Computed values

Calculations on a 6L WSe$_{2}$ stack with AbA BcB CaC BcB CaC AbA stacking (sites labeled bottom to top, uppercase for anions and lowercase for cations) with rev-vdW-DF2 with spin-orbit coupling (remark: not checked against measurements) yield a fraction of the VBM probability density in layer 6 from the bottom of 99 %, a vacuum-aligned CBM at fractional position 0.56 along Γ→K (top-side vacuum reference) of -4.219 eV, a contribution of layer 1 from the bottom to the conduction band minimum of 14 %, a contribution of layer 2 from the bottom to the conduction band minimum of 24 %, a contribution of layer 3 from the bottom to the conduction band minimum of 22 % and a contribution of layer 4 from the bottom to the conduction band minimum of 25 %.
With rev-vdW-DF2 with spin-orbit coupling, we obtain for a 6-layer stack of BN in Ab Ca Ab Bc Ab Bc stacking (sites labeled bottom to top, uppercase for anions and lowercase for cations) (remark: not checked against measurements) a fraction of the VBM probability density in layer 6 from the bottom of 0.00 %, an E$_{C}$(M) − E$_{vac}$,top of -1.641 eV, a contribution of layer 1 from the bottom to the conduction band minimum of 2 %, a contribution of layer 2 from the bottom to the conduction band minimum of 9 %, a contribution of layer 3 from the bottom to the conduction band minimum of 21 % and a contribution of layer 4 from the bottom to the conduction band minimum of 49 %.